First-principles data

RhCu₄ [I4/m], neutral Rh monovacancy (VRh), 30 atoms/cell by BEEF-vdW => N(E) within ~0.4 eV of EF 0.516 states/eV per atom
NiIn2Te4 [I-4] by HSE06 => N(E) within ~0.4 eV of EF 0.606 states/eV per atom
CaSn2Sb2 [P21/m] by PBEsol (remark: doubtful) => N(E) within ~0.4 eV of EF 0.451 states/eV per atom
Hf₄AlC₂Se [P6̄m2], Se-site Te (TeSe), 1/4 substitution by HSE06 => N(E) within ~0.4 eV of EF 0.188 states/eV per atom